DFT results

Formula & Space group & Case & Method & Remark & Result \\
\hline
InGaZnO$_{4}$ & P2/m, no. 10 & N substituting for O (N$_{O}$), with its cations ordered, on the O site with 2 Ga + 2 Zn neighbours at a mean 1.99 Å, net spin 2 μB at charge +3 and 1 μB at charge +2 & HSE06 + one-dimensional multiphonon theory & one charge is never the lowest (negative U); the spin is unsure; an unsure charge correction; from an extrapolated curve; other routes probably dominate; depends on where the coupling is taken; such values missed their lab check badly, and real capture can be far faster & σ$_{n}$(T = 300 K) for direct multiphonon capture of an electron at a defect of charge +3 1.7e-15 cm²; σ$_{n}$(T = 150 K) for direct multiphonon capture of an electron at a defect of charge +3 2.7e-15 cm²; σ$_{n}$(T = 450 K) for direct multiphonon capture of an electron at a defect of charge +3 1.3e-15 cm²; C$_{n}$ (300 K, direct multiphonon capture, defect charge q = +3 before capture) 4e-08 cm³/s; activation energy of the electron capture cross-section near 300 K, charge state +3 -0.02 eV \\
OH-terminated amorphous SiO$_{2}$ (4.1 OH nm⁻²) & - & reaction O-H* + Hf(NMe2)4 → O-Hf(NMe2)3* + HNMe2 (Hf(NMe2)4 = tetrakis(dimethylamido)hafnium) at a full inhibitor layer of tris(dimethylamino)(methyl)silane (bound by SiMe(NMe2)3 + H* → SiC5H15N2* + C2H7N; 1.4 per nm²), 1.45 nm² cell & ωB97M-V//r2SCAN+rVV10 & not checked against measurements; one patch of a glass that a learned potential made; the slab has a lower form & E$_{TS}$ − E(separated reactants) -0.61 eV; E$_{TS}$ − E$_{IS}$, with the adsorbed state as initial state (IS) 0.43 eV; reaction energy to the adsorbed products, relative to the separated reactants -1.50 eV; E(separated products) − E(separated reactants) -1.03 eV \\
unpassivated silicon (100) in the p(2×2) tilted-dimer structure & - & C atom (in C3H9Si; bonded to 3 H and Si; one of 3 alike) of reacted SiMe3F (split into C3H9Si (on Si) and F (on Si)), coverage 0.85 per nm² & r2SCAN on r2SCAN+rVV10 geometries & other products may be lower & net Bader charge of the carbon atom in the ground state -0.65 e; Q$_{Bader}$ of C (final state, incl. core-hole charge) -1.40 e; number of electrons gained by the adsorbate on core-hole formation from Bader analysis, which overestimates the charge transfer 0.60; highest minus lowest initial-state C 1s core-level shift (CLS) among like atoms 0.13 eV \\
dissociation of adsorbed CH$_{3}$C(CH$_{3}$)C(CH$_{3}$)CH$_{3}$ into adsorbed CH$_{3}$C(CH$_{2}$)C(CH$_{3}$)CH$_{3}$ and H on Ru(10-15) & - & - & harmonic transition-state theory on optB88-vdW//rev-vdW-DF2 & the same calculation in rev-vdW-DF2 missed its lab check on barriers & log10 k$_{fwd}$ (s⁻¹) at 200 °C 11.1; log10 k$_{fwd}$ (s⁻¹) at 300 °C 11.4; log10 k$_{fwd}$ (s⁻¹) at 400 °C 11.7; log10 of the reverse rate constant in s⁻¹ at 300 °C, per site at unit coverages 6.5; common logarithm of the reaction probability per molecule striking the surface from the gas at 300 °C 0.0 \\
sublimation Cu2(C10H21N2O)2(s) → Cu2(C10H21N2O)2(g) (C10H21N2O has SMILES CC(C)N=C([N-]C(C)C)OC(C)C) & - & molecular crystal, space group P21/c, 4 formula units per primitive cell, an ordered model of a disordered crystal & r2SCAN+rVV10//rev-vdW-DF2 & the same calculation in rev-vdW-DF2 missed its lab check on differences between like compounds & sublimation energy at 0 K without ZPE 154.9 kJ/mol; Δ$_{sub}$H at 298 K (approximated by static Δ$_{sub}$E − 2RT) 150.0 kJ/mol \\
m-HfO$_{2}$ & - & Bi substituting for Hf (Bi$_{Hf}$), charge -1, atom: O with 3 Hf at 2.11 to 2.20 Å and 1 Bi at 2.43 Å, 2.4 Å from the defect & r2SCAN ΔSCF & such values missed their lab check & O 1s BE shift referenced to the same crystallographic site in the pristine host -0.62 eV; O 1s core-level shift with respect to the site-averaged pristine bulk value -0.37 eV; initial-state term of ΔE$_{B}$(O 1s) (defective minus perfect crystal, same site) -0.42 eV; ΔE$_{B}$(O 1s) due to final-state effects (vs. the same site in the pristine host) -0.20 eV \\
Mo & Im-3m, no. 229 & under a constant hydrostatic pressure of 8 GPa, in tension along [111], other stresses relaxed, stress and strain counted from the hydrostatic state & r2SCAN & - & volume strain ε$_{V}$ in tension at ε = 15% 5.2 %; volume strain ε$_{V}$ in tension at ε = 17.5% 6.2 %; volume strain ε$_{V}$ in tension at ε = 20% 7.1 %; volume strain ε$_{V}$ in tension at ε = 22.5% 8.0 %; volume strain ε$_{V}$ in tension at ε = 25% 8.7 %; volume strain ε$_{V}$ in tension at ε = 27.5% 9.1 % \\
wurtzite GaN doped with 33.3% La on the cation sites & - & (0001) film at -3% biaxial strain, one quasi-random Ga32La16N48 cell & HSE06 on r2SCAN+rVV10 geometries & this method missed its lab check & theoretical energy band gap (counting any defect levels) 2.4 eV \\
AlN & - & vacancy–C defect pair (V$_{N}$–C$_{N}$), charge +1, spin 1/2, about Cs symmetry, nucleus: Al with 4 N at 1.87 to 1.91 Å, 2.98 Å from the atom with the most spin, mean of 2 alike & DD-PBE0 on HSE06 geometries & the sign means little, as η is near 1 & quadrupole coupling constant C$_{Q}$(²⁷Al) -3.04 MHz \\